We ran r2SCAN on monoclinic NiPd$_{3}$Cu$_{2}$In$_{2}$ in C2/m, monoclinic and found that its density ρ is 10.35 g/cm³, its ΔE vs. competing phases is 76 meV/atom, its cohesive energy is 3.98 eV per atom and its density of states at the Fermi level is 0.23 per eV per atom.
We ran PBEsol on Li6Zn6V5SbO24 in P1 and found that its density ρ is 3.59 g/cm³.
When Co3Ga3Ge in R-3m is calculated with r2SCAN, the density ρ is 8.40 g/cm³, the ΔE vs. competing phases is 73 meV/atom, the cohesive energy is 3.89 eV per atom and the density of states at the Fermi level is 0.40 per eV per atom.
We ran HSE06 on Ba3Tm4O9 in R32 and found that its density ρ is 7.86 g/cm³ and its ΔE vs. competing phases is 3 meV/atom.